r2SCAN+rVV10 run on TaCl5 + chlorinated monoclinic HfO2(-111) system with 2.3 terminal and 6.9 bridging Cl per nm², coverage 0.76 per nm², intact finished: shortest bond from adsorbate Ta to surface Cl = 2.77 Å, largest change in Ta–Cl bond distance upon adsorption = 0.076 Å